formula, space group, method, states at the Fermi level [per eV per atom]
Sc2Cu4As5, I4/mmm, r2SCAN meta-GGA, 0.33
Ga2ScY, No. 38, r2SCAN meta-GGA, 0.61
GaZn16Zr2, No. 160, r2SCAN meta-GGA, 0.22
VGaO2, No. 12, r2SCAN+U, 0.055
AuCuTa2, No. 25, r2SCAN meta-GGA, 0.45
Pd2YBaAs2, No. 164, r2SCAN meta-GGA, 0.23
Zr2Co3Al, P63/mmc, r2SCAN meta-GGA, 0.75
LaSc4Te6, Cmcm, r2SCAN+rVV10, 0.50
W2Si, Fddd, r2SCAN meta-GGA, 0.39
La2Mg3Ni2Ga, Cm, r2SCAN meta-GGA, 0.41
Pt2Ni9Sb, No. 123, r2SCAN meta-GGA, 1.12
MgWPd6, P4/mmm, r2SCAN meta-GGA, 0.31
Hf2Mn7, C2, r2SCAN meta-GGA, 0.79
Au2Si, No. 33, r2SCAN meta-GGA, 0.25
Zn2Ru5B4, No. 55, r2SCAN meta-GGA, 0.37
CoNi2PdN, P4/mmm, r2SCAN meta-GGA, 0.82
LaPd5, Cmmm, r2SCAN meta-GGA, 0.38
MoTaHf, No. 38, r2SCAN meta-GGA, 0.91
SnRh5B2, No. 71, r2SCAN meta-GGA, 0.53
BiPd4Sb, No. 12, r2SCAN meta-GGA, 0.39
Ga4MoTi3, No. 31, r2SCAN meta-GGA, 0.55
MnSbSe4, P2/m, r2SCAN+rVV10, 0.36
GaPtLa, No. 194, r2SCAN meta-GGA, 0.70
Rh5Zr2Sb, No. 55, r2SCAN meta-GGA, 0.046
Sn2Ir2Sr, No. 139, r2SCAN meta-GGA, 0.64
Th2Zn17-type Zn17Sm2, -, r2SCAN meta-GGA, 0.20
dicopper antimonide, No. 12, r2SCAN+rVV10, 0.31
AuFeCaP, No. 129, r2SCAN meta-GGA, 0.38
Pd3Sc4Ge, No. 166, r2SCAN meta-GGA, 0.64
NiNbB2, No. 62, r2SCAN meta-GGA, 0.43
PtSc6As2S3, No. 12, r2SCAN meta-GGA, 0.53
YbS2, No. 2, r2SCAN meta-GGA, 1.29